{"formula": "Ti₂NiPd", "sg": "#99", "xc": "PET-OMat-S (machine-learned potential)", "c44 [GPa]": 63.83, "ν (Hill average)": 0.331}
{"formula": "TaIr₃", "sg": "#194", "case": "keeping the TaNi₃ lattice", "xc": "GGA-PBEsol", "ρ(300 K) [uOhm cm]": 3.9}
{"formula": "SnPbSi", "sg": "#164", "xc": "LDA", "bulk elastic modulus [GPa]": 44}
{"formula": "Li₂MgCdBiSb", "sg": "#25", "case": "+3.6% [001]/[100] shear strain", "xc": "r2SCAN+SOC", "energy difference ΔE with respect to the unstrained lattice [meV/atom]": 2.864, "tangential stress [GPa]": 1.001}
{"formula": "GdNiAs", "sg": "#194", "xc": "PBEsol+U", "density of states within about 0.2 eV of the Fermi energy [states/eV per atom]": 0.386, "near-E_F spin polarization [%]": 40.08, "highest spin magnetic moment among all atomic sites [μ_B]": 6.937}
{"formula": "SnZn4Te5", "sg": "Imm2", "xc": "MACE-MPA-0 (machine-learned potential)", "formation energy from the elements [eV atom⁻¹]": -0.37}
{"formula": "Sn₂SiGe₃", "sg": "#44", "xc": "SevenNet-l3i5 (machine-learned potential)", "Debye temperature derived from elastic moduli [K]": 217.2}
{"formula": "ZrNiCuZn", "sg": "#216", "xc": "LDA", "density of states within about 0.2 eV of the Fermi energy [states/eV per atom]": 0.781, "average Fermi velocity [10⁵ m/s]": 3.444}
{"formula": "Hf₂Zr₃TiN₆", "sg": "#189", "xc": "SevenNet-l3i5 (machine-learned potential)", "volume per atom [Å^3/atom]": 11.7}
{"formula": "B20 PdAl", "case": "ε_biax = +1% in the (001) plane", "xc": "PET-MAD-S 1.6 (machine-learned potential)", "remark": "without LO-TO splitting", "highest Γ-point phonon frequency [1/cm]": 318}
{"formula": "B19 MoRh", "sg": "Pmma", "case": "+1.5% shear strain between [100] and [001]", "xc": "GGA-PBEsol", "density of states within about 0.2 eV of the Fermi energy [states/eV per atom]": 0.763, "average Fermi velocity [10⁵ m/s]": 5.103, "energy difference ΔE with respect to the unstrained lattice [meV/atom]": 1.322, "tangential stress [GPa]": 2.007}
{"formula": "AlB₃N₄", "sg": "#115", "case": "-1.5% uniaxial strain parallel to [110]", "xc": "WC", "volume per atom [Å^3/atom]": 6.9}
{"formula": "Nb4Rh4Sn3Sb", "sg": "P-43m", "case": "+0.5% biaxial strain in the (111) plane", "xc": "TM", "density of states within about 0.4 eV of the Fermi energy [states/eV per atom]": 0.884}
{"formula": "BaZnGaSi2", "sg": "I-4m2", "xc": "LDA", "remark": "doubtful: it includes the strain energy of another functional's geometry", "formation energy from the elements [eV atom⁻¹]": -0.33}
{"formula": "MgBiO3", "sg": "R-3", "case": "+2% biaxial strain in the (10-10) plane", "xc": "HSE", "volume per atom [Å^3/atom]": 13.7}
{"formula": "Sr₂As₂O₂TeSe₂", "sg": "#12", "xc": "r²SCAN", "remark": "doubtful", "electron band mass [m_e]": 0.26}
{"formula": "alpha′-Ag3In", "sg": "Pm-3m", "case": "+5.4% shear strain between [110] and [001]", "xc": "rMGGAC", "density of states within about 0.2 eV of the Fermi energy [states/eV per atom]": 0.287, "average Fermi velocity [10⁵ m/s]": 12.45}
{"formula": "Ge₃S₅Se", "sg": "#8", "xc": "PET-MAD-S 1.6+D3(BJ) (machine-learned potential)", "formation energy from the elements [eV atom⁻¹]": -0.34}
{"formula": "Li₂BaI₄", "sg": "#12", "xc": "evGW0@r2SCAN", "computed smallest direct gap [eV]": 6.715}
{"formula": "Pb4Se2STe", "sg": "Cmmm", "xc": "optB88-vdW", "remark": "doubtful", "electron band mass [m_e]": 0.12}
{"formula": "CsRbLiRhBr6", "sg": "P3m1", "xc": "r²SCAN", "highest phonon frequency at q = 0 for the cell used in the calculation [1/cm]": 285.9, "ΔH_mix relative to Rb₂LiRhBr₆ (P-3m1) and Cs₂LiRhBr₆ (P-3m1) [meV/atom]": 0.945}
{"formula": "TaNi₂", "sg": "#191", "xc": "rMS-RPBEl", "computed bandgap energy [eV]": 0.00}
{"formula": "C₃ClN", "sg": "#11", "xc": "rVV10", "formation energy from the elements [eV atom⁻¹]": 0.51}
{"formula": "Ba₃Sc₂Cu₂O₅Te₂", "sg": "#139", "xc": "LDA", "computed bandgap energy [eV]": 1.11}